First-principles data

TaIr5 [Cmmm]
functional: r2SCAN+SOC
DOS within ~0.4 eV of EF: 0.639 states/eV per atom